Computed values

According to r2SCAN, an O atom (bonded to 2 Ga and 1 Zn at 1.84 to 1.95 Å) in low-density a-InGaZnO$_{4}$ (ρ = 5.24 g/cm³) (defect-free, melt-quenched sample 3) (remark: such values missed their lab check; a learned potential made the glass) has a ¹⁷O C_Q of 5.53 MHz and an asymmetry parameter η of the electric field gradient tensor of 0.65. At the HSE06 ΔSCF on r2SCAN+rVV10 geometries level, a surface Hf atom (bonded to 4 O, and to Cl of the adsorbate; 0.9 Å below the adsorbate-free surface's top heavy atom) beside reacted SiMe3Cl (split into C3H9Si (on O) and Cl (on Hf)) on pristine monoclinic HfO$_{2}$(001) (0.95 nm⁻² coverage) (remark: its lab check passed, but had no case like this; the surface is metastable, as it has a lower form; other products may be lower; less sure for a transition metal in a compound) shows a Hf 4f7/2 core-level shift with respect to the substrate line of 0.01 eV. At the r2SCAN+rVV10 on rescaled r2SCAN geometries level, an interstitial B atom (B$_{\mathrm{i}}$) in Ru (P6$_{3}$/mmc) (B$_{2}$H$_{6}$/H$_{2}$ atmosphere at 1 bar per gas, in the absence of compound formation) (remark: the same calculation in r2SCAN missed its lab check on heats of solution; beyond the dilute limit, so only a formal value) shows a common logarithm of the equilibrium B-to-host atom ratio in solid solution at 400 °C of -1.5 and a common logarithm of the equilibrium B-to-host atom ratio in solid solution at 800 °C of 1.0. At the PBEsol + Boltzmann transport with a constant mean free path level, Pt$_{3}$Sb$_{2}$ (Ibam) (r2SCAN cell and atomic positions, with b > a > c) (remark: not checked against measurements) shows an orbital MR (B ⊥ I, Bλ = 100 T nm, three-axis average) of 2.8 %, an orbital MR (B ⊥ I, Bλ = 1000 T nm, three-axis average) of 68 %, an orbital LMR at B × MFP = 100 T nm (mean of three axes) of 1.1 % and an orbital LMR at B × MFP = 1000 T nm (mean of three axes) of 21 %. According to LAK on r2SCAN geometries, an O atom (bonded to 1 Ga and 2 Zn; 2.64 Å from the defect) at interstitial H (charge +1; as a hydroxyl; nearest metals Zn at 2.4 Å, Zn at 2.5 Å, Zn at 2.7 Å, Ga at 2.9 Å and In at 2.9 Å) in amorphous In-Ga-Zn oxide (In:Ga:Zn = 1:3:6) (remark: such values missed their lab check; a learned potential made the glass; the sign means little, as η is near 1) has a ¹⁷O C_Q of -2.67 MHz. At the r2SCAN+rVV10 on rescaled rev-vdW-DF2 geometries level, the B_Ni substitutional defect in the first atomic layer of the Ni-terminated δ-Ni$_{2}$Si(100) surface (unit cell with b < a < c) (remark: the same calculation in rev-vdW-DF2 missed its lab check on pure metals) shows an energy of segregation from the corresponding site 4.4 Å deep to this site (negative if favorable) of -2.04 eV. According to PBEsol (partly with r2SCAN force constants) + T-matrix and Boltzmann transport, In at a substitutional site (In$_{\mathrm{C}}$) in cubic diamond (C) (defects of charge -1 at 1 × 10²⁰ cm⁻³, no scattering by free electrons or holes) (remark: the same calculation in r2SCAN missed its lab check on dopants that give free carriers; from a small supercell, whose images affect the defect strongly) has an average rate of phonon scattering by defects at 4 THz of 11 ns⁻¹, an average rate of phonon scattering by defects at 6 THz of 1100 ns⁻¹, an average rate of phonon scattering by defects at 8 THz of 120 ns⁻¹, an average rate of phonon scattering by defects at 12 THz of 62 ns⁻¹, an average rate of phonon scattering by defects at 16 THz of 120 ns⁻¹ and an average rate of phonon scattering by defects at 24 THz of 110 ns⁻¹. According to r2SCAN+rVV10, a surface Al atom (bonded to F and 3 O; 1.6 Å below the adsorbate-free surface's top heavy atom) beside intact adsorbed NH3 on amorphous Al$_{2}$O$_{3}$ surface with F at an areal density of 7.2 atoms/nm² (0.90 nm⁻² coverage) (remark: one small patch, and a learned potential made the glass; the surface is metastable, as it has a lower form; a bond of the surface opens) has a r(Al-F) of 1.65 Å, a smallest bond length d(Al–O) of 1.76 Å and a longest Al-O bond distance of 1.85 Å.